DFT results

crystal  functional  remark  through-sheet diffusion barrier from above, starting at the landing site [eV]  penetration barrier from below, relative to the landing site [eV]
one Ga atom on free-standing monolayer h-BN with a 21.8° tilt boundary of pentagons and heptagons, with B-B bonds  r2SCAN+rVV10  not checked against measurements  4.57  4.29